Simulation summary

crystal; case; method; remark; result
α-cristobalite SiO2(101) slab bearing 4.9 single silanols (≡Si-OH) per square nanometer of surface; "band of the Si-O stretch of OH bonded to Si (mixed with the bend of OH bonded to Si; motion of the slab's own bonds; 5 modes per cell) at the reacting site before the step O-H* + GaMe3 → O-GaMe2* + CH4, in-plane cell area of 1.6 nm²"; DFT (PBEsol); -; mean length of the stretching bonds 1.641 Å
(0001)-oriented β-Si3N4 with 6.0 NH2 and 6.0 NH surface species per nm²; "band of the C-C stretch of CH2 bonded to C and Ru (mixed with the umbrella of CH3 bonded to C; scissor of CH2 bonded to C and Ru; the higher in wavenumber of 2 such; one mode per cell) at the reacting site after the step Ru(dmbd)(CO)3 → Ru(dmbd)(CO)2* + CO (dmbd = 2,3-dimethylbutadiene), in-plane cell area of 1.5 nm²"; r2SCAN+rVV10; the product may have lower forms; "mean length of the stretching bonds 1.445 Å; Cartesian force constant between the bond's two atoms (along the bond) 26.1 eV/Å²; share of the named motion in the band 28 %"
amorphous InGaZnO4 surface carrying 6.9 × 10¹⁴ OH/cm²; band of the antisymmetric C-H stretch of CH3 bonded to Al (4 modes per cell) at the reacting site after the step O-H* + AlMe3 → O-AlMe2* + CH4, in-plane cell area of 1.2 nm²; r2SCAN+rVV10; "one small patch, and a learned potential made the glass; the product may have lower forms"; "mean length of the stretching bonds 1.097 Å; Cartesian force constant between the bond's two atoms (along the bond) 29.3 eV/Å²"
OH-terminated α-Al2O3(0001) with 15.3 bridging OH nm⁻²; "band of the C-H stretch of CH bonded to two C and Ru (the higher in wavenumber of 2 such; one mode per cell) at the reacting site after the step Ru(chd)(CO)3 → Ru(chd)(CO)2* + CO (chd = 1,3-cyclohexadiene), in-plane cell area of 1.4 nm²"; r2SCAN+rVV10; the product may have lower forms; "mean length of the stretching bonds 1.086 Å; Cartesian force constant between the bond's two atoms (along the bond) 32.4 eV/Å²"
hydroxylated m-HfO2(-111) with 2.3 terminal and 2.3 bridging OH groups per nm²; band of the Mo-O stretch of O bonded to Mo (one mode per cell) at the reacting site before the step O-MoF5* + H2O → O-MoF4(OH)* + HF (earlier: MoF6 binds at O-H and loses F as HF), in-plane cell area of 1.3 nm²; r2SCAN+rVV10; other bonds also changed, which the equation doesn't show; "mean length of the stretching bonds 1.663 Å; Cartesian force constant between the bond's two atoms (along the bond) 51.9 eV/Å²"
pristine Mo(110); band of the Ti-Cl stretch of Cl bonded to Mo and Ti (one mode per cell) at the reacting site before the step TiCl3* → TiCl2* + Cl* (earlier: TiCl4 dissociates at its bond to Cl), in-plane cell area of 1.1 nm²; DFT (PBEsol); -; mean length of the stretching bonds 2.309 Å
AlN(10-10) passivated with one OH group on every outermost Al and one H atom on every outermost N; band of the antisymmetric C-H stretch of CH3 bonded to Si (6 modes per cell) at the reacting site after the step O-H* + SiMe3(NMe2) → O-SiMe3* + HNMe2, in-plane cell area of 0.9 nm²; rev-vdW-DF2; the product may have lower forms; mean length of the stretching bonds 1.103 Å
bare Ir(111); band of the symmetric N-C stretch of CH3 bonded to N (4 modes per cell) at the reacting site after the step Hf(NMe2)4 → Hf(NMe2)3* + NMe2*, 1.0 nm² cell; DFT (PBEsol); the product may have lower forms; mean length of the stretching bonds 1.457 Å
H-saturated Si(100)-2×1 (two H per dimer, one on each Si); band of the N-C stretch of CH3 bonded to N (one mode per cell) at the reacting site after the step Si-H* + Hf(NEtMe)4 → Si-NEtMe* + HfH(NEtMe)3, in-plane cell area of 1.2 nm²; r2SCAN+rVV10; the product may have lower forms; "mean length of the stretching bonds 1.456 Å; Cartesian force constant between the bond's two atoms (along the bond) 19.9 eV/Å²; share of the named motion in the band 31 %"
clean p(2×2)-reconstructed Ge(100) surface with asymmetric dimers; "band of the C-H stretch of CH3 bonded to N (the higher in wavenumber of 2 such; one mode per cell) at the reacting site after the step Hf(NEtMe)4 → Hf(NEtMe)3* + NEtMe*, in-plane cell area of 1.3 nm²"; rev-vdW-DF2; the product may have lower forms; mean length of the stretching bonds 1.111 Å
pristine W(110); "band of the symmetric Mo-F stretch of F bonded to Mo and W (mixed with the W-F stretch of F bonded to Mo and W; one mode per cell) at the reacting site after the step MoF6 → MoF5* + F*, in-plane cell area of 1.1 nm²"; r2SCAN+rVV10; the product may have lower forms; "mean length of the stretching bonds 2.067 Å; Cartesian force constant between the bond's two atoms (along the bond) 7.7 eV/Å²; share of the named motion in the band 54 %"
clean monoclinic ZrO2(-111) surface; "band of the C-H stretch of CH3 bonded to N (the higher in wavenumber of 2 such; one mode per cell) at the reacting site after the step SiMe3(NMe2) → SiMe3* + NMe2*, in-plane cell area of 1.3 nm²"; DFT (PBEsol); the product may have lower forms; mean length of the stretching bonds 1.105 Å